First-principles data

## CaGaAlS₄ (space group #63)
DFT (r2SCAN) results
remark: without LO-TO splitting
highest Γ-point phonon frequency: 464 cm^-1

## Li2MgZnAs2 (space group P-4m2), 1 + 1 superlattice
DFT (r2SCAN) results
ΔEf: -0.76 eV per atom

## Sc₄N₂O₃ (space group #12)
DFT-PBEsol results
remark: doubtful
orientationally averaged effective hole mass (harmonic average): 2.635 m0

## L12 TiCo₃, biaxial ε∥ = +0.75%, (001) plane
DFT-PBEsol results
net spin moment: 0.63 μB per atom

## CaMgAu₂ (space group #123)
DFT-PBEsol results
lowest Γ-point phonon frequency excluding acoustic modes (imaginary reported as negative): 62.90 cm^-1

## B₃As₂Sb (space group #44)
PET-OMat-S (machine-learned potential) results
average lattice thermal conductivity at room temperature: 237.6 W/mK
Tr(κL)/3 at room temperature with zero isotopic mass variance: 280.9 W/mK

## BaPtSO₆ (space group #149)
MS1 results
calculated minimum direct energy gap: 2.542 eV

## Sr₂Zn (space group #139)
DFT-PBEsol results
cell volume per atom: 35.3 A^3/atom